formula, functional, work function [eV]
Hf2AlN MAX phase(10-11) surface, r2SCAN, 3.97